Calculated properties

Y6Ir17 (#187) was studied in r²SCAN, where its cell volume per atom equals 17.9 Å³ per atom. Y6Ge5Te (#63) was studied in r²SCAN, where its bulk elastic modulus equals 75 GPa.